Simulation summary

When ordered In0.2Al0.8N (R-3m) (-1.5% (0001) biaxial strain) is calculated with SevenNet-l3i5 (machine-learned potential), the volume per atom is 9.1 Å³ per atom.
We ran HSE06 on Ta3VO10 (Pm) and found that its computed band gap is 3.02 eV.
We ran PBEsol on GaAlAsSb (R3m) and found that its wavenumber of the lowest-lying optical phonon at the Brillouin zone centre (negative if imaginary) is 47.84 1/cm.
We ran PBEsol on LaSnAlTiO6 (F-43m) (-1.2% axial strain in the [001] direction) and found that its electron effective mass m* is 1.35 m_e.
We ran r²SCAN on CuMnP (P4/nmm) (+2.4% axial strain in the [100] direction) and found that its density of states within about 0.2 eV of the Fermi energy is 0.163 states/eV per atom and its maximum spin magnetic moment on a single atom is 3.544 μ_B.
In experiments on InAs (F-43m), the formation enthalpy is -58.6 kJ/mol (298 K). We ran PET-MAD-S 1.6 (machine-learned potential) on indium(III) arsenide (P4/nmm) (remark: doubtful: it includes the strain energy of another functional's geometry) and found that its formation energy per atom is -0.04 eV per atom.
When SnSi7C8 (P3m1) is calculated with PBEsol+D3(BJ), the computed band gap is 0.71 eV.
We ran r²SCAN on an atomically thin sheet of molybdenum(IV) sulfide (uniaxially strained by +3% along a shortest lattice vector, transverse dimensions unchanged) (remark: without LO-TO splitting) and found that its highest phonon wavenumber at q = 0 (without LO–TO splitting) is 461 1/cm.